DFT results

At the r²SCAN+rVV10 level, the reaction RuCpEt(CO)2 → Ru(C5H5)Et(CO)* + CO (RuCpEt(CO)2 = dicarbonyl(cyclopentadienyl)(ethyl)ruthenium) on amorphous SiO₂ with 4.1 OH per 100 Å² of surface (1.45 nm² supercell) (remark: one patch of a glass that a learned potential made; the slab has a lower form) shows a Ru-O distance at the transition state (a bond that the reaction forms) of 2.60 Å, a Ru-C distance at the transition state (a bond that the reaction breaks) of 2.56 Å and a lower bound on the transition state's imaginary frequency of 110 cm-1.
According to r²SCAN+rVV10, the etch step *Ru + *O → RuO(g) (the Ru is an adatom, and takes O from the terrace) on Ru(0001) at a terrace loading of 1.0 O/nm² (1.01 nm² surface cell) has a Ru-O distance at the transition state (a bond that the reaction forms) of 2.25 Å, a Ru-O distance at the transition state (a bond that the reaction breaks, shorter of two) of 2.04 Å, a Ru-O distance at the transition state (a bond that the reaction breaks, longer of two) of 2.46 Å and a lower bound on the transition state's imaginary frequency of 211 cm-1.